Task: estimate the Boltzmann equation in r²SCAN+U, with Ta's mass set to 58.7 result for Li6Mg7Ni12Ta2O27 (space group P-3m1) (temperature: 300, mass of: Ta, mass: 58.7) (remark: without scattering by spins).
Answer: directionally averaged κL at 300 K from the r2SCAN+U phonon BTE with one element's mass altered 8.56 W m⁻¹ K⁻¹, phonon thermal conductivity κph in the best heat-conducting direction at 300 K with the mass of one atomic species altered (Boltzmann transport, r2SCAN with a Hubbard U correction) 9.26 W m⁻¹ K⁻¹, lowest directional κL at 300 K (r2SCAN+U, phonon BTE, one element's mass altered) 8.21 W m⁻¹ K⁻¹, lattice thermal conductivity anisotropy ratio κ_max/κ_min at 300 K (BTE, r2SCAN+U, one element's mass changed) 1.13, r2SCAN+U BTE mean phonon thermal conductivity κph at 300 K with no isotope disorder and the mass of one element substituted 8.82 W m⁻¹ K⁻¹ and r²SCAN+U phonon BTE thermal conductivity in the a direction at 300 K with a modified mass for one atomic species 8.21 W m⁻¹ K⁻¹

Task: estimate the Boltzmann equation in r²SCAN+U, with Al's mass set to 175 result for delafossite copper aluminum oxide (space group R-3m, no. 166) (temperature: 300, mass of: Al, mass: 175.0).
Answer: directionally averaged κL at 300 K from the r2SCAN+U phonon BTE with one element's mass altered 37.20 W m⁻¹ K⁻¹, phonon thermal conductivity κph in the best heat-conducting direction at 300 K with the mass of one atomic species altered (Boltzmann transport, r2SCAN with a Hubbard U correction) 45.57 W m⁻¹ K⁻¹, lowest directional κL at 300 K (r2SCAN+U, phonon BTE, one element's mass altered) 33.01 W m⁻¹ K⁻¹, lattice thermal conductivity anisotropy ratio κ_max/κ_min at 300 K (BTE, r2SCAN+U, one element's mass changed) 1.38, r2SCAN+U BTE mean phonon thermal conductivity κph at 300 K with no isotope disorder and the mass of one element substituted 37.45 W m⁻¹ K⁻¹ and mean relative phonon linewidth at 300 K (BTE, r2SCAN+U, one element's mass changed) 1.25 %

Q: What does Boltzmann equation in r²SCAN+U, with Cr's mass set to 114.8 give for V3CrRbO8 (space group Cm, no. 8) (temperature: 300, mass of: Cr, mass: 114.8) (remark: without scattering by spins)?
A: The directionally averaged κL at 300 K from the r2SCAN+U phonon BTE with one element's mass altered is 7.51 W m⁻¹ K⁻¹, the phonon thermal conductivity κph in the best heat-conducting direction at 300 K with the mass of one atomic species altered (Boltzmann transport, r2SCAN with a Hubbard U correction) is 13.40 W m⁻¹ K⁻¹, the lowest directional κL at 300 K (r2SCAN+U, phonon BTE, one element's mass altered) is 4.41 W m⁻¹ K⁻¹, the lattice thermal conductivity anisotropy ratio κ_max/κ_min at 300 K (BTE, r2SCAN+U, one element's mass changed) is 3.04, the r2SCAN+U BTE mean phonon thermal conductivity κph at 300 K with no isotope disorder and the mass of one element substituted is 7.56 W m⁻¹ K⁻¹ and the r²SCAN+U phonon BTE thermal conductivity in the a direction at 300 K with a modified mass for one atomic species is 4.41 W m⁻¹ K⁻¹.

Q: What does Boltzmann equation in r²SCAN+U, with B's mass set to 27 give for CuBO2 (space group I-4m2, no. 119) (temperature: 300, grain: 20, mass of: B, mass: 27.0)?
A: The directionally averaged κL at 300 K from the r2SCAN+U phonon BTE with one element's mass altered is 80.46 W m⁻¹ K⁻¹, the phonon thermal conductivity κph in the best heat-conducting direction at 300 K with the mass of one atomic species altered (Boltzmann transport, r2SCAN with a Hubbard U correction) is 94.09 W m⁻¹ K⁻¹, the lowest directional κL at 300 K (r2SCAN+U, phonon BTE, one element's mass altered) is 53.20 W m⁻¹ K⁻¹, the lattice thermal conductivity anisotropy ratio κ_max/κ_min at 300 K (BTE, r2SCAN+U, one element's mass changed) is 1.77, the r2SCAN+U BTE mean phonon thermal conductivity κph at 300 K with no isotope disorder and the mass of one element substituted is 88.08 W m⁻¹ K⁻¹ and the mean relative phonon linewidth at 300 K (BTE, r2SCAN+U, one element's mass changed) is 0.64 %.